First-principles data

Within r²SCAN+rVV10, a free-standing (110) film of 8 cation layers cut from polar orthorhombic (Pca21) Hf0.5Zr0.5O2 (polar axis c, Hf and Zr in alternate planes, with 3 HF taken up on each face per 37 Å² cell) (remark: not checked against measurements) is found to have a surface stress along the cell's 5.06 Å edge (positive if tensile) of -0.31 N/m, a surface stress perpendicular to the cell's 5.06 Å edge (positive if tensile) of -0.30 N/m and a magnitude of the shear surface stress along the cell's 5.06 Å edge of 0.01 N/m.